Simulation summary

The recoil ejection of Ge from the surface of hydrogen-terminated germanium (100) in the 2×1 reconstruction (one H at each end of every dimer) (surface-normal outward recoil, Er = 10.96 eV, Ge with 4 Ge-Ge bonds to the surface, 2.72 Å below the topmost atom, lateral cell 1.28 nm², 0 K, one trajectory) was studied in r²SCAN molecular dynamics, where its height gained by the germanium atom after 9.8 fs equals 0.52 Å, its height gained by the germanium atom after 21.07 fs equals 1.05 Å, its height gained by the germanium atom after 33.42 fs equals 1.56 Å, its height gained by the germanium atom after 46.62 fs equals 2.08 Å, its height gained by the germanium atom after 59.82 fs equals 2.56 Å and its height gained by the germanium atom after 73.02 fs equals 3.01 Å.